* ordered Sc$_{0.5}$Ga$_{0.25}$Al$_{0.25}$N (P4/mmm): DFT-PBEsol unit cell dimension a 3.060 Å, length of lattice vector c 8.718 Å, density 4.935 g cm⁻³, mean nearest-neighbour distance 2.137 Å